{"compound": "tetragonal Ge2Hf3", "space_group": "No. 127", "method": "PET-MAD-S 1.6 (machine-learned potential)", "formation energy [eV atom⁻¹]": -0.75}
{"compound": "rhombohedral Ca3O4Sr", "space_group": "No. 166", "method": "DFT-PBEsol", "formation energy [eV atom⁻¹]": -2.99}